lithium metathioborate (space group I-42d, #122) was studied in DFT-PBEsol, where its hole mass (harmonic mean over directions) equals 0.479 m_e.